{"compound": "ThAuNaTe3", "space_group": "Cmcm", "method": "r2SCAN+rVV10", "electron band mass [m0]": 0.77}
{"compound": "TiCa3Sr3S8", "space_group": "R-3m", "method": "r2SCAN+rVV10", "electron band mass [m0]": 3.20}
{"compound": "YbH6S4O16", "space_group": "P-1", "method": "r2SCAN+rVV10", "electron band mass [m0]": 0.55}
{"compound": "C9H19BN4O5", "space_group": "Cc", "method": "r2SCAN+rVV10", "electron band mass [m0]": 1.20}
{"compound": "VLiTe3O12", "space_group": "P2", "method": "r²SCAN", "electron band mass [m0]": 2.00}
{"compound": "CoNa2Cl4", "space_group": "Pnma", "method": "r2SCAN+U", "electron band mass [m0]": 15.00}
{"compound": "PuUSr2O6", "space_group": "P2_1/c", "method": "r2SCAN+U", "electron band mass [m0]": 3.00}
{"compound": "BiBa2CsO5", "space_group": "Immm", "method": "r²SCAN", "electron band mass [m0]": 0.83}
{"compound": "SrNi2FeP3O12", "space_group": "Imma", "method": "r2SCAN+U", "electron band mass [m0]": 46.00}
{"compound": "DyHBr2", "space_group": "R3m", "method": "r2SCAN+rVV10", "electron band mass [m0]": 1.10}
{"compound": "TmPr2Cs3S6", "space_group": "C2/m", "method": "r2SCAN+rVV10", "electron band mass [m0]": 0.51}
{"compound": "Be2CuSrF8", "space_group": "C2/m", "method": "r²SCAN", "electron band mass [m0]": 38.00}
{"compound": "AlMnSm3S7", "space_group": "P6_3", "method": "r²SCAN", "electron band mass [m0]": 2.80}
{"compound": "Er3CsSe5", "space_group": "Pnma", "method": "r2SCAN+rVV10", "electron band mass [m0]": 0.47}
{"compound": "BaLi2SbH", "space_group": "Cmcm", "method": "r²SCAN", "electron band mass [m0]": 0.44}
{"compound": "Y2CaF8", "space_group": "Fmm2", "method": "r²SCAN", "electron band mass [m0]": 0.65}
{"compound": "V2O2F3", "space_group": "Cc", "method": "r2SCAN+U", "electron band mass [m0]": 8.00}
{"compound": "LiUF4", "space_group": "C2/c", "method": "r2SCAN+U", "electron band mass [m0]": 0.75}
{"compound": "C10H14B2Cl4MnN2O4", "space_group": "P-1", "method": "r2SCAN+rVV10", "electron band mass [m0]": 4.10}
{"compound": "Mg2BiNa3O6", "space_group": "C2/m", "method": "r²SCAN", "electron band mass [m0]": 0.50}
{"compound": "NaIrF5", "space_group": "C2/c", "method": "r²SCAN", "electron band mass [m0]": 25.00}
{"compound": "Rb5NbS4F2", "space_group": "Amm2", "method": "r2SCAN+rVV10", "electron band mass [m0]": 2.60}
{"compound": "AsPS4", "space_group": "P-1", "method": "r2SCAN+rVV10", "electron band mass [m0]": 3.50}
{"compound": "LiBi2RuO6", "space_group": "P21/c", "method": "r²SCAN", "electron band mass [m0]": 3.70}